DFT results

When MgB2GeO6 (No. 148) (at 8 GPa) is calculated with HSE06, the volume per atom is 8.3 Å3/atom.
When CdZn5Se4Te2 (P31m) (+1.6% biaxial strain in the (0001) plane) is calculated with r²SCAN, the volume per atom is 26.2 Å3/atom.
We ran PBEsol on the cesium aluminum telluride CsAlTe2 (No. 71) (at 6 GPa) and found that its volume per atom is 30.9 Å3/atom.
When Hg7S2Te5 (No. 160) (at 1 GPa) is calculated with r²SCAN, the volume per atom is 32.1 Å3/atom.
We ran HSE06 on SrCaSnGeSe4 (No. 2) and found that its volume per atom is 27.7 Å3/atom.
We ran HSE06 on the titanium chromium boride TiCrB4 (No. 191) and found that its volume per atom is 7.8 Å3/atom.
When Pb3ZnSSe3 (Amm2) is calculated with HSE06, the volume per atom is 28.1 Å3/atom.
We ran r²SCAN on the calcium gold arsenide CaAuAs (No. 109) and found that its volume per atom is 23.0 Å3/atom.